Calculated properties

| Formula | Space group | System | Theory | Remark | Result |
|---|---|---|---|---|---|
| NbTaSe<sub>8</sub> | P422, no. 89 | - | DFT-LDA | - | average DOS within approximately ±0.4 eV of the Fermi level 0.272 states/eV per atom |
| IrO2 | P42/mnm | neutral O vacancy, 24-atom cell | optB88-vdW | - | average DOS within approximately ±0.4 eV of the Fermi level 0.478 states/eV per atom |
| LuScSbBi | R3m, no. 160 | neutral Bi monovacancy, supercell of 28 atoms | GGA-PBE | - | average DOS within approximately ±0.4 eV of the Fermi level 0.300 states/eV per atom |
| Heusler AlMn<sub>2</sub>V | - | Ga dopant on an Al site, site fraction 1/8 | GGA-PBE | doubtful | average DOS within approximately ±0.4 eV of the Fermi level 0.682 states/eV per atom; electron spin polarization in an energy window around E<sub>F</sub> -81.05 %; total spin moment per cell 15.95 μB; maximum local spin moment 1.423 μB |